Calculated properties

At the level of a mean-field microkinetic model on r2SCAN+rVV10//rev-vdW-DF2 (worse than guessing on published processes), thermal ALD of TiSi2 on Si-terminated C49-TiSi2(021) (axes a < c < b) from TiI4, then SiHCl3, then H2 (doses: 10 Pa for 2 s then 100 Pa for 10 s then 100 Pa for 10 s, with 5 s purges) (remark: this model missed its lab check; some by-products' volatility is assumed; saturation is unsure, as dense layers rebuild the surface; no growth of TiSi2; that may be false, as this functional puts deposition too far uphill; not yet steady) shows a net Si growth per cycle (100 °C) of 0.015 atoms/nm² and a net Ti growth per cycle (100 °C) of 0.00 atoms/nm².

At the level of a mean-field microkinetic model on optB88-vdW//rev-vdW-DF2 (worse than guessing on published processes), thermal ALD of ZrSi2 on Si-terminated ZrSi2(021) (setting with c < a < b) by sequential exposure to ZrCl4 and then SiH3N(CH3)2 (doses: 10 Pa for 2 s then 100 Pa for 10 s, with 5 s purges) (remark: this model missed its lab check; some by-products' volatility is assumed; saturation is unsure, as dense layers rebuild the surface; no growth of ZrSi2, with solid C favoured; that may be false, as this functional puts deposition too far uphill) shows a net Si growth per cycle (200 °C) of 0.00 atoms/nm², a net Zr growth per cycle (200 °C) of 0.00 atoms/nm², a net Si growth per cycle (300 °C) of 0.00 atoms/nm², a net Zr growth per cycle (300 °C) of 0.00 atoms/nm², a net Si growth per cycle (400 °C) of 0.034 atoms/nm² and a net Zr growth per cycle (400 °C) of 0.017 atoms/nm².

At the level of a mean-field microkinetic model on optB88-vdW//rev-vdW-DF2 (worse than guessing on published processes), thermal ALD of CoSi on Co/Si-terminated CoSi(100) from CoH(PF3)4, then SiCl4, then H2 (doses: 10 Pa for 2 s then 100 Pa for 10 s then 100 Pa for 10 s, with 5 s purges) (remark: this model missed its lab check; growth from the precursor alone may be false; some by-products' volatility is assumed; no growth of CoSi; that may be false, as this functional puts deposition too far uphill; not yet steady) shows a net Si growth per cycle (200 °C) of 0.029 atoms/nm².

According to a mean-field microkinetic model on rev-vdW-DF2 (worse than guessing on published processes), thermal ALD of Ti5Si3 on Si/Ti-terminated Ti5Si3(0001) from Ti(C6H6)2, then SiH2Cl2 (doses: 10 Pa for 2 s then 100 Pa for 10 s, with 5 s purges) (remark: this model missed its lab check; growth from the precursor alone may be false; the model has no sink for the precursor's carbon, so any that stays limits growth; some by-products' volatility is assumed; etching; that may be false, as this functional puts deposition too far uphill) has a net Si growth per cycle (200 °C) of -0.10 atoms/nm² and a net Ti growth per cycle (200 °C) of -0.17 atoms/nm².